Calculated properties

| Crystal | System | Method | Remark | Result |
|---|---|---|---|---|
| amorphous SiO$_{2}$ with 4.1×10¹⁴ OH/cm² | reaction [CH3O3S]* + Ru(tmm)(CO)3 → [CH3O3S]Ru(tmm)(CO)2* + CO (Ru(tmm)(CO)3 = tricarbonyl(trimethylenemethane)ruthenium) at a full inhibitor layer of methanesulfonic acid (bound by MeSO3H + OH* → CH3SO3* + H2O; 3.4 per nm²), A = 1.45 nm², P = 10 Pa | transition-state theory on optB88-vdW//r2SCAN+rVV10 | not checked against measurements; from a constrained structure, not a true saddle; one patch of a glass that a learned potential made; the slab has a lower form; with estimated vibrations | Arrhenius activation energy of the reaction from the adsorbed state (250 °C) 2.28 eV; log10 of the rate constant of the reaction from the adsorbed state in s⁻¹ (250 °C) -10.1; log10 of the reverse rate constant in s⁻¹ (250 °C) 8.6; log10 of the reaction probability per collision (250 °C) -20.7 |
| amorphous Si3N4 with 4.3 NH2 and 4.3 NH per nm², carrying the product of N-H* + MoO2Br2 → N-MoO2Br* + HBr | reaction MoO2Br* + H2 → MoHO2* + HBr, 1.16 nm² cell, gas at 10 Pa | transition-state theory on r2SCAN+rVV10 | not checked against measurements; its edge-sharing tetrahedra may be unusually reactive; one patch of a glass that a learned potential made; the precursor's own reaction is doubtful; the slab has a lower form | Arrhenius activation energy of the reaction from the adsorbed state (250 °C) 1.16 eV; log10 of the prefactor of the reaction from the adsorbed state in s⁻¹ (250 °C) 9.9; log10 of the rate constant of the reaction from the adsorbed state in s⁻¹ (250 °C) -1.3; log10 of the reaction probability per collision (250 °C) -14.2 |